DFT results

r²SCAN gives Fe3Pd4 (space group C2/m) a bulk elastic modulus of 175 GPa.

r²SCAN predicts that δ′-Al3Li has a bulk elastic modulus of 70 GPa.

r²SCAN predicts that Pd9Sc2Ta (space group P4/mmm) has a bulk elastic modulus of 178 GPa.

r²SCAN gives GeHf3O8 (space group I-42m) a bulk elastic modulus of 229 GPa.